DFT results

Calculations on KNaNiF₄ [I4mm, No. 107] (uniaxial strain ε = -2% along [110]) with PBEsol yield an avg. transverse strain εT of 0.698 %.
Calculations on zirconium diselenide (ZrSe₂) [P3̄m1, No. 164] (uniaxial strain ε = +2% along [11̄00]) with PBE+D3(BJ) yield an avg. transverse strain εT of -0.355 %.
Calculations on NiAs-type PtSn [P63/mmc] (-2% uniaxial strain along [1-100]) with PBEsol yield an avg. transverse strain εT of 0.782 %.
With PBE+D3(BJ), we obtain for In₂AlGaSSe₃ [P3m1, No. 156] (uniaxial strain ε = +1.6% along [11̄00]) an avg. transverse strain εT of -0.376 %.
With PBEsol, we obtain for BaCrSb2 [I4/mmm] (+0.8% uniaxial strain along [001]) an avg. transverse strain εT of -0.252 %.
With PBEsol, we obtain for Ta₃FeS₆ [P6₃22, No. 182] (uniaxial strain ε = -1% along [0001]) an avg. transverse strain εT of 0.183 %.
With PBE, we obtain for InGa₃P₄ [R3m, No. 160] (uniaxial strain ε = +1.2% along [11̄00]) an avg. transverse strain εT of -0.267 %.
Calculations on BaSrHf₂O₆ [P4/mmm, No. 123] (uniaxial strain ε = +2.4% along [110]) with PBEsol yield an avg. transverse strain εT of -0.548 %.